With PBEsol+DMFT, we obtain for a (100)-oriented surface of LaCoNiP2 (lanthanum cobalt nickel phosphide) (space group I-4m2) (3.8-Å-thick slab) a largest lasting moment of a d shell in the paramagnet of 0.168 μB, a largest instantaneous moment of a d shell of 1.381 μB and a mass enhancement of the quasiparticles of 1.238.
With PET-OMAD-S (machine-learned potential), we obtain for a (110)-oriented surface of TiW intermetallic (space group Cmme) (7.7-Å-thick slab) a surface energy of 2.76 J/m2.
With HSE06, we obtain for Cs2Sb (space group Pnma) a theoretical widest gap near the Fermi level of 0.782 eV and a theoretical gap between filled and empty levels of 0.782 eV.
With LDA, we obtain for SrMg2In9 intermetallic (space group P4/mmm) a density of states within about 0.4 eV of the Fermi level of 0.468 states/eV per atom.
Calculations on the (100) surface of FeAsO4 (space group Pmn21) (8.7 Å film) with r2SCAN (remark: not the ground state) yield an electron affinity of 6.51 eV.
With HSE06, we obtain for a (101)-oriented surface of SrRhGa intermetallic (space group P4/nmm) (11.2-Å-thick slab) a work function of 3.75 eV.
With PBEsol, we obtain for a neutral La-site vacancy (next to 3 S and 3 Te) in La8GeTe4S3 (space group R-3m) (32-site supercell, all Δμ = 0 relative to the elemental phases) a formation energy of 2.59 eV.
With PET-OMat-S (machine-learned potential), we obtain for a neutral Se-on-S antisite (site 3 of 3) in HgZn4S3Se2 (space group Imm2) (30-atom cell, from the pure elements) a formation energy of 0.11 eV.
With HSE06, we obtain for the (110) surface of TiPd2Zn3 (space group P4mm) (6.7 Å film) (remark: doubtful: it includes the strain energy of another functional's geometry) a surface energy of 1.18 J/m2.
Calculations on the (010) surface of ZnInNO (space group Pmc21) (5.8 Å film) with r2SCAN (remark: doubtful: the cells may differ in a second way, such as a distortion that only some of them made, so their differences needn't come from the stated change) yield an ionization energy of 5.42 eV.
With r2SCAN, we obtain for a (110)-oriented surface of Ti4Fe5Al intermetallic (space group P4/mmm) (4.1-Å-thick slab) (remark: doubtful) a mean distance to the nearest neighbour of 2.484 Å, a distance between the film's outermost nuclei of 3.126 Å and a shortest distance between two atoms of 2.474 Å.
With mBEEF, we obtain for Sc replacing Zr in Mg2ZrPt3 intermetallic (space group P4/mmm) (1 out of 4) a substitution energy of -0.40 eV.
With r2SCAN, we obtain for a (110)-oriented surface of Nb5W3 intermetallic (space group P4/mmm) (4.5-Å-thick slab) a work function of 4.49 eV.
With N12, we obtain for Ge replacing Sn in Ni2SnAs (nickel tin arsenide) (space group Pmmn) (1 out of 8) a density of states within about 0.4 eV of the Fermi level of 0.497 states/eV per atom.
Calculations on Al2Ag2S3Se (space group C2) with B3PW91 yield a theoretical widest gap near the Fermi level of 3.251 eV and a theoretical gap between filled and empty levels of 3.251 eV.
Calculations on BaSrCu intermetallic (space group P1) with r2SCANh (remark: doubtful) yield a theoretical gap between filled and empty levels of 0.161 eV.
Calculations on CdPbP2 (cadmium lead phosphide) (space group I-42d) with optB88-vdW yield a shear modulus (Hill average) of 22.93 GPa, a Young's modulus (Hill average) of 59.66 GPa, an elastic constant C11 of 69.09 GPa, an elastic constant C12 of 40.96 GPa, an elastic constant C13 of 40.16 GPa and an elastic constant C33 of 69.51 GPa.
With LDA, we obtain for Co replacing Pd in Fe3Pd4Ni intermetallic (space group C2/m) (1 out of 16) a density of states within about 0.4 eV of the Fermi level of 0.883 states/eV per atom, a spin polarisation near the Fermi level of -57.34 %, a net spin moment of the cell of 44.48 μB and a largest spin moment on one atom of 3.016 μB.
With SevenNet-l3i5 (machine-learned potential), we obtain for Ti3MnFe2 intermetallic (space group P4/mmm) a bulk modulus of 218 GPa.
With LDA, we obtain for the (10-10) surface of Sc3NiGa3Ge2 (space group P-62m) (17.2 Å film) a work function of 3.62 eV.
With r2SCAN, we obtain for LaRu2Sb2 (lanthanum ruthenium antimonide) (space group I4/mmm) a volume of 22.0 Å³/atom.
Calculations on Au substituting for Pd in SrPdF5 (space group C2/c) (25% Au) with PBE0 (remark: doubtful) yield a theoretical widest gap near the Fermi level of 1.753 eV.
Calculations on Y2LuAlO6 (yttrium lutetium aluminum oxide) (space group R-3) with HSE06 yield a theoretical widest gap near the Fermi level of 5.882 eV and a theoretical gap between filled and empty levels of 5.882 eV.
With r2SCAN, we obtain for Hg replacing Li in lithium hexafluoroantimonate (LiSbF6) (space group R-3) (1 out of 4) (remark: doubtful) a lattice constant a of 5.216 Å.
Calculations on a (110)-oriented surface of ScIrCoIn intermetallic (space group F-43m) (8.9-Å-thick slab) with HSE06 (remark: doubtful: it includes the strain energy of another functional's geometry) yield a surface energy of 1.89 J/m2.
With HSE06, we obtain for a neutral Ni-on-Al antisite (12-fold site) in Ti6Ni7Al16 (space group Fm-3m) (29-atom cell) a density of states within about 0.4 eV of the Fermi level of 0.281 states/eV per atom.
Calculations on a (11-20)-oriented surface of AgSnBi intermetallic (space group R-3m) (6.7-Å-thick slab) with r2SCAN yield a surface energy of 0.47 J/m2.
Calculations on a neutral Ir vacancy (site 1 of 2) in Ti2MnIr2NiAl2 (space group P-4m2) (32-atom cell, from the pure elements) with LDA (remark: doubtful: it includes the strain energy of another functional's geometry) yield a formation energy of 3.41 eV.
In experiments on ZnO (P63mc), the ionisation energy is 7.92 eV. With HSE06, we obtain for a (110)-oriented surface of zinc oxide (ZnO) (space group I4cm) (9.0-Å-thick slab) an ionization energy of 6.87 eV.
With PBEsol, we obtain for Ir4AlIn2Sn3 intermetallic (space group P2/m) a density of states within about 0.4 eV of the Fermi level of 0.360 states/eV per atom and an energy of mixing from Ir4In3Sn3 and Ir4Al3Sn3 in the P2/m structure of -20.15 meV/atom.
With PET-OMat-S (machine-learned potential), we obtain for Fe4Co5Al3 intermetallic (space group Imm2) a formation energy of -0.34 eV/atom.
Calculations on the (100) surface of Sc2MnRh3 (space group Cmmm) (4.4 Å film) with LDA yield a work function of 4.03 eV.